harmonic transition-state theory on RPBE//rev-vdW-DF2 run on CH3O(ads) → HCHO(ads) + H(ads) on Al-terminated D023-ZrAl3(110) finished: log10 of the rate constant of the forward reaction in s⁻¹ at 200 °C = -7.8, log10 of the rate constant of the forward reaction in s⁻¹ at 300 °C = -4.3, log10 of the rate constant of the forward reaction in s⁻¹ at 400 °C = -1.8, log10 of the reverse rate constant in s⁻¹ at 300 °C, per site at unit coverages = 2.1
r²SCAN with HSE06 band edges run on orthorhombic silicon carbodiimide nitride [Aea2, No. 41], Mo in an interstitial position (Mo_i) (remark: a lower state may be missing; less sure for a partly filled d or f shell; a charge may not be stable; an unsure finite-size correction; the carriers may be the host's own; the host's gap may be too narrow) finished: (-3/-4) CTL above the VBM = 5.52 eV, (-3/-4) CTL below the CBM = 0.26 eV
PBEsol ΔSCF on r²SCAN+rVV10 geometries run on hydroxylated wurtzite ZnO(10-10) slab with surface densities of 3.0 terminal OH, 3.0 bridging OH and 3.0 H2O per nm², N atom (in C8H24N4Ta; bonded to 2 C and Ta; one of 4 alike) of the adsorbed product of the step O-H* + Ta(NMe2)5 → O-Ta(NMe2)4* + HNMe2, θ = 0.75 nm⁻² (remark: not checked against measurements; the product may have lower forms) finished: N 1s core-level shift vs. N bonded to 2 C and Ta in gas-phase Ta(NMe2)5, averaged over 5 such atoms = -0.73 eV
ωB97M-V//r²SCAN+rVV10 run on InAs (110) surface, otherwise clean, reaction CH3* → CH2* + H* (decomposition of an adsorbed fragment; the group's H moves to a surface As atom that is bonded to its site, and its C atom bonds to a surface In atom that is two bonds from its site) at two bonded surface atoms (In-CH3 and As-H), surface cell area 1.57 nm² (remark: not checked against measurements) finished: ΔrE = 1.90 eV
r2SCAN run on a-In–Ga–Zn–O with cation ratio In:Ga:Zn = 2:1:2, O atom (bonded to 1 In, 1 Ga and 1 Zn; to 1 In, 1 Ga and 2 Zn without the defect; 2.46 Å from the defect) at an O vacancy holding two H (charge 0; as two H on metals; the missing O was bonded to 2 In and 1 Zn; nearest metals Zn at 2.0 Å, In at 2.1 Å, Zn at 2.9 Å, In at 3.1 Å and Zn at 3.4 Å) (remark: not checked against measurements; a learned potential made the glass; includes a lasting rearrangement of the glass; with the core hole its sign may differ) finished: O 1s binding energy shift without final-state effects, relative to the O average in the defect-free film = -0.14 eV, initial-state O 1s core-level shift (CLS) from the same atom's binding energy in the pristine structure = -0.53 eV
r2SCAN run on a-In–Ga–Zn–O with cation ratio In:Ga:Zn = 1:4:1, O atom (bonded to 2 Ga and 1 Zn; to 1 In, 2 Ga and 1 Zn without the defect; 2.62 Å from the defect) at interstitial H (charge -1; as a hydroxyl; nearest metals Ga at 2.5 Å, Zn at 2.7 Å, In at 2.7 Å, Ga at 3.0 Å and In at 3.0 Å) (remark: not checked against measurements; a learned potential made the glass; it may ionize in a larger cell; metals trap two of the electrons, and in HSE06 such forms are almost never as stable as charge +1; includes a lasting rearrangement of the glass; without the cell's charged background, about 0.2 eV higher per unit of positive charge; with the core hole its sign may differ) finished: O 1s binding energy shift without final-state effects, relative to the O average in the defect-free film = 0.09 eV, initial-state O 1s core-level shift (CLS) from the same atom's binding energy in the pristine structure = -0.21 eV
PBEsol run on BeO:Mg (8.33 cat%), layered hexagonal structure with the layers fixed flat, no applied stress, one SQS realization with cell contents Be44Mg4O48 (remark: not checked against measurements) finished: lattice parameter a = 2.763 Å, unit-cell parameter c = 4.813 Å
r2SCAN run on cubic cobalt disilicide [Fm-3m, No. 225], brittle cleavage along a (111) sheet of Se solutes occupying Si lattice sites, fluorite-type structure, 2.05 Se per nm² (1 per 4 primitive surface cells), charge-neutral cell, cleaved between atomic planes 1.53 Å apart, Si-terminated on both sides, Se on the relaxed surface after cleavage finished: work function φ (of the face with Se) = 4.86 eV
RPBE run on cubic gallium(III) antimonide [F-43m, No. 216], one-dimensional strain normal to (110), laterally clamped finished: true tensile stress at 1.2% strain = 0.93 GPa, true tensile stress at 3% strain = 2.21 GPa, true tensile stress at 6% strain = 4.00 GPa, true tensile stress at 9% strain = 5.43 GPa, true tensile stress at 12% strain = 6.53 GPa, true tensile stress at 15% strain = 7.32 GPa
transition-state theory on rev-vdW-DF2//r²SCAN+rVV10 run on fluorinated α-Al2O3(0001) with 15.3 F/nm², ligand transfer F* + AlH(CH3)2 → H* + AlF(CH3)2, which hands H to a top Al atom (originally bonded to 3 O and 3 F), surface unit cell of 1.37 nm² (remark: r2SCAN+rVV10 missed its lab check on barriers; a lower path may exist) finished: common logarithm of the reaction frequency per free site in s⁻¹ at 150 °C, gas supplied at 1 Torr = -16.5, common logarithm of the reaction frequency per free site in s⁻¹ at 250 °C, gas supplied at 1 Torr = -13.2, common logarithm of the reaction frequency per free site in s⁻¹ at 350 °C, gas supplied at 1 Torr = -10.9, log10 of the first-order rate constant in s⁻¹ for reaction of the adsorbed reactant at 150 °C = -7.7, log10 of the first-order rate constant in s⁻¹ for reaction of the adsorbed reactant at 250 °C = -3.9, log10 of the first-order rate constant in s⁻¹ for reaction of the adsorbed reactant at 350 °C = -1.3
r²SCAN with a full core hole run on amorphous In-Ga oxide (In:Ga = 2:1), O atom (neighbours Ga at 1.89 Å (which has 4 O), In at 2.11 Å (5 O), In at 2.21 Å (6 O), In at 2.41 Å (6 O)), defect-free, quenched sample 3, 1 eV broadening, energy scale calibrated to ZnO's measured peak (remark: not checked against measurements; a learned potential made the glass) finished: cross section at the 1st of 3 maxima in the O K-edge NEXAFS spectrum = 1.12 Mb, oxygen K-edge photoabsorption cross section at peak 2 of 3 = 0.48 Mb, σ_peak (O K-edge XAS, peak 3 of 3) = 0.97 Mb
LAK on r²SCAN geometries run on 3C polytype of SiC (F-43m) in which vanadium substitutes for 1.56% of the silicon atoms (7.6×10²⁰ dopants per cm³), neutral dopant in a -42m configuration, repeated periodically, cell clamped at the dopant-free r2SCAN lattice, SO coupling ignored (remark: not checked against measurements; another form is close in energy, and other methods may prefer it) finished: fraction of the conduction band edge state on vanadium = 6.4 %, minority-spin CBM minus majority-spin CBM = 0.017 eV
r2SCAN run on amorphous Ga-Zn oxide (Ga:Zn = 1:1), 11 non-hydroxyl O atoms (those within 4 Å of the defect) at interstitial H (charge -1; as a hydroxyl; nearest metals Zn at 2.4 Å, Zn at 2.5 Å, Ga at 2.6 Å, Zn at 2.7 Å and Ga at 2.9 Å) (remark: not checked against measurements; a learned potential made the glass; metals trap two of the electrons; without the cell's charged background, about 0.2 eV higher per unit of positive charge) finished: average initial-state O 1s core-level binding energy shift relative to the same atoms in the defect-free structure = -0.06 eV
r2SCAN run on O-vacancy defect near the interface of an amorphous HfO2 film on amorphous Al2O3, 4.1 Å from interface 1 in a-Al2O3, coordinated by 3 Al, EF at the a-HfO2 VBM, chemical potential referenced to O2 molecules (remark: one site in one model; a nearby site is lower; a lower state of another sort isn't counted; a lower structure may be missing; not checked against measurements) finished: E^f (q = +2) = 0.61 eV
r²SCAN+rVV10 with HSE06 band edges run on zincblende cadmium(II) telluride, Mo in an interstitial position (Mo_i) (remark: a lower state may be missing; spin-orbit coupling matters here, and is left out; less sure for a partly filled d or f shell; a charge may not be stable; an unsure finite-size correction) finished: (+3/+2) CTL above the VBM = 0.17 eV, (+3/+2) CTL below the CBM = 1.40 eV
HSE06 run on 2H-moly disulfide [P63/mmc, No. 194], Al in an interstitial position (Al_i), using elemental reference phases for the atomic chemical potentials (remark: a lower state may be missing; not checked against measurements) finished: energy of formation for net charge +3 with the electron chemical potential at the VBM = 0.24 eV
r²SCAN ΔSCF on r²SCAN+rVV10 geometries run on SiO2(101) (α-cristobalite, single SiOH: 4.9 nm⁻²), C atom (in C12H21O5Ti; bonded to 3 H and C; C-C 1.51 Å; one of 4 alike) of the adsorbed product of the step O-Ti(C5Me5)(OMe)2* + O3 → O-Ti(OMe)2(C5Me5O3)* (earlier: Ti(C5Me5)(OMe)3 binds at O-H and loses OMe as MeOH), θ = 0.61 nm⁻² (remark: not checked against measurements; the product may have lower forms) finished: core-level C 1s binding-energy shift (relative to C bonded to 3 H and C in gaseous Ti(C5Me5)(OMe)3) = -0.09 eV, initial-state part of the C 1s shift (relative to C bonded to 3 H and C in gaseous Ti(C5Me5)(OMe)3) = 0.60 eV, final-state (screening) part of the C 1s shift (relative to C bonded to 3 H and C in gaseous Ti(C5Me5)(OMe)3) = -0.69 eV
LC-ωPBE-D3(BJ)/SMD//B3LYP-D4 with no outer waters run on binding of the C5H7O2⁻ anion to [Fe(C5H7O2)(H2O)4]²⁺ yielding [Fe(C5H7O2)2(H2O)2]⁺ + 2 H2O in water, ligand, in any protonation state: acetylacetonate (remark: the same calculation in ωB97M-V/SMD missed its lab check; the method's mean absolute error on like measurements is 10.4 log units) finished: log10 K_assoc at T = 25 °C = 22.4
rev-vdW-DF2//r²SCAN+rVV10 run on H-terminated (111) face of diamond, reaction Cl(g) + H* → HCl(g) (abstraction by a radical) at a surface C atom, surface cell area 0.88 nm² (remark: r2SCAN+rVV10 missed its lab check on barriers; no saddle was found) finished: Ea from the adsorbed state = 1.15 eV
PBEsol on HSE06 geometries run on wurtzite gallium mononitride, Ge–F complex (Ge_Ga–F_i), charge +1, spin 1/2, about C1 symmetry, nucleus: F with 1 Ga at 1.87 Å, part of the defect, 2.15 Å from the atom with the most spin (remark: this charge is never the stable one) finished: atomic spin population (Voronoi partitioning) = 0.080 electrons
HSE06 run on monoclinic zirconium(IV) oxide, Nb–F complex (Nb_Zr–F_i), charge -2, spin 1, about C1 symmetry, nucleus: Nb with 7 O at 2.07 to 2.35 Å, part of the defect and with the most spin (remark: transition-metal guests' couplings missed their lab check; the orbital term is left out, and may be large) finished: dipolar ⁹³Nb hyperfine coupling T (A∥ = A_iso + 2T) = 18.5 MHz
PBEsol run on Ruddlesden-Popper Ca4Ti3O10, (001) film at 0% biaxial strain, space group P21/c (remark: not checked against measurements; the Ruddlesden-Popper cell can't hold tilts that may lower it) finished: frequency of the lowest optical mode at Γ in the 34-atom cell without LO-TO splitting = 55 cm^-1, frequency of the hardest optical Γ mode in the 34-atom cell with no LO-TO correction = 794 cm^-1
HSE06 run on SiO2 layer on Si0.75Ge0.25(001) strained to match silicon in-plane, Si dangling bond (backed by two Si and one Ge, a centre of the Pb family) with added SH near the interface, z = 0.9 Å into Si0.75Ge0.25, with z = 0 at interface 1 (remark: one site in one model; shallow levels aren't counted; a lower structure may be missing; its depth differs with its charge) finished: stable charge state for EF from EV to EC in Si0.75Ge0.25 = 0.00 e
HSE06 run on interstitial F near the a-HfO2/a-In3GaZn2O8 interface, 0.6 Å deep in the amorphous HfO2 measured from interface #2, number of Hf bonds 1 for charge +1 e and 2 for charge -1 e (remark: one site in one model; a metastable level; includes a wider rearrangement of the stack; not converged with the cell's size; this method missed its lab check) finished: (0/-1) charge transition level above the VBM of amorphous In3GaZn2O8 = 1.05 eV, CTL (0/-1) depth below the a-In3GaZn2O8 CBM = 1.21 eV, (0/-1) charge transition level above the VBM of amorphous HfO2 = 1.01 eV, CTL (0/-1) depth below the a-HfO2 CBM = 4.54 eV
r2SCAN run on α-beryllium monoxide, vacancy–H complex (V_O–H_i), charge -1, Cs symmetry, local vibrational mode: the 2nd highest of 3 finished: wave number within the harmonic approximation = 1696 cm^-1, harmonic wavenumber with deuterium substituted for the hydrogen atom of the defect = 1258 cm^-1
HSE06 ΔSCF on r²SCAN geometries run on a-In–Ga–Zn–O with cation ratio In:Ga:Zn = 1:3:6, O atom (neighbours Zn at 1.94 Å (which has 3 O), Ga at 1.94 Å (4 O), Ga at 1.97 Å (4 O), Zn at 2.37 Å (4 O); 2.0 Å from the defect) at an O vacancy (charge +2; the missing O was bonded to 2 Ga and 1 Zn; nearest metals Ga at 1.6 Å, Ga at 2.0 Å, Zn at 2.4 Å, Ga at 3.3 Å and Zn at 3.3 Å) (remark: not checked against measurements; a learned potential made the glass; includes a lasting rearrangement of the glass; without the cell's charged background, about 0.2 eV higher per unit of positive charge) finished: O 1s core-level binding energy shift relative to the O average in the defect-free film = 1.11 eV
r²SCAN+rVV10//rev-vdW-DF2 run on elementary step SiClF* → SiF* + Cl* on the Si-terminated ZrSi2(021) surface, axes c < a < b (remark: the same calculation in rev-vdW-DF2 missed its lab check; the barrier may be too low, as DFT didn't follow the whole path; the saddle is mainly another motion than the bond's breaking) finished: energy barrier for the surface reaction from the adsorbed initial state = 0.37 eV
HSE06 run on an N vacancy with added H near the interface of Si3N4 on the polar faces of Al0.25Ga0.75N, 1.4 Å into the amorphous Si3N4 from interface 2, the N face, (000-1), of Al0.25Ga0.75N against Si3N4 (remark: one site in one model; the passivant doesn't stay bonded at the defect; its depth differs with its charge; not checked against measurements) finished: energy change upon passivation, with atoms supplied by or released as H2 molecules and the Fermi energy at the center of the Al0.25Ga0.75N bandgap (negative when exothermic) = -1.80 eV
HSE06-D3(BJ)//r²SCAN+rVV10 run on hydroxylated monoclinic HfO2(-111), with 2.3 terminal OH and 2.3 bridging OH per nm², reaction O-Ta(NMe2)4* + H2O → O-Ta(NMe2)3(OH)* + HNMe2 (co-reactant's ligand exchange; following O-H* + Ta(NMe2)5 → O-Ta(NMe2)4* + HNMe2; the grafted Ta is bonded to one O and one OH of the surface), 1.31 nm² cell (remark: not checked against measurements) finished: precursor-state adsorption energy before reaction (negative = bound) = -0.97 eV, energy of the separated products relative to the separated reactants = -1.20 eV, energy change from the separated reactants to the separated products, at the energetically preferred site found = -1.53 eV, pre-desorption reaction energy, from separated reactants to adsorbed products = -0.30 eV
HSE06 run on cubic ordered Mg0.75Cd0.25Te [P-43m, No. 215], Fe-on-Cd substitution (Fe_Cd), chemically ordered alloy finished: nearest-neighbour Fe–Te distance, charge state +1 = 2.64 Å, Fe displacement from the ideal lattice site, charge state +1 = 0.01 Å, nearest-neighbour Fe–Te distance, charge state 0 = 2.71 Å, Fe displacement from the ideal lattice site, charge state 0 = 0.01 Å, nearest-neighbour Fe–Te distance, charge state -1 = 2.69 Å, Fe displacement from the ideal lattice site, charge state -1 = 0.01 Å
PBEsol run on Ti diffusion along the Σ9 (221)[1-10] symmetric tilt grain boundary in fcc Ir (remark: the same calculation in r2SCAN missed its lab check) finished: activation energy Q for diffusion parallel to [1-10], incl. any defect formation = 3.19 eV, activation energy Q for diffusion parallel to [11-4], incl. any defect formation = 3.68 eV, activation energy in the easiest direction minus the bulk value = -1.61 eV, lowest grain-boundary diffusion activation energy relative to bulk, including the segregation energy = -1.82 eV
r²SCAN ΔSCF on HSE06 geometries run on Al2O3 on the Ga-terminated GaAs(001) surface, O atom (bonded to 1 Al at 1.78 Å and 2 Ga at 1.87 to 2.08 Å; 2.1 Å from the defect's centre; 0.4 Å into the amorphous Al2O3 from the interface) at a Ga dangling bond (backed by two As and one O) (charge -1; 0.1 Å into the GaAs from the interface) in a stack (remark: atoms' shifts narrowly missed their lab check; one small model of the interface) finished: O 1s binding energy shift with respect to the same atom without the defect = -1.04 eV